Computed values

crystal, symmetry, case, theory, remark, result
Mg2Hg3SeTe4, R3m, -, DFT (PBEsol), -, K_0 40 GPa
LuGaTe3, Cmc21, -, r2SCAN+D3(BJ), -, mean atomic volume 33 A^3/atom
Ag3Co, I4/mmm, -, r2SCAN meta-GGA, "not the ground state; doubtful: differences from other cells or methods may come from unequal k-meshes, smearings or other settings; without LO-TO splitting", highest optical phonon frequency at Γ 183 1/cm
Nb4InAlC2, P-6m2, -, SCAN, -, formation energy per atom -0.6 eV/atom
CaPtPb2O6, Cmmm, at 7.5 gigapascals, optB88-vdW, without LO-TO splitting, highest optical phonon frequency at Γ 626 1/cm
Ca2N2S, C2/c, -, r2SCAN+SOC, -, density of states N(E) averaged over approximately E_F ± 0.4 eV 0.501 states/eV per atom
GaAl2BP4, Amm2, -, r2SCAN meta-GGA, -, unit-cell edge length a 3.696 Å; unit cell dimension b 7.413 Å; lattice constant c 10.61 Å; ρ_calc 2.951 g/cm^3; average nearest-neighbor distance 2.184 Å
Ag2ZrCl6, R-3, under biaxial strain of -1% in the (0001) plane, r2SCAN+D3(BJ), -, mean atomic volume 24 A^3/atom
Ti3WCo2, P4/mmm, -, HSE06 hybrid DFT, -, density of states N(E) averaged over approximately E_F ± 0.4 eV 0.580 states/eV per atom
RhSn2, Fm-3m, -, DFT (PBEsol), -, Debye temperature derived from elastic moduli 237.4 K
SnPbGe2, Pmc2_1, under biaxial strain of -0.8% in the (001) plane, AM05+SOC, -, density of states N(E) averaged over approximately E_F ± 0.2 eV 0.092 states/eV per atom
AuCu5Sn2, Amm2, -, MACE-MPA-0 (machine-learned potential), -, formation energy per atom 0.0 eV/atom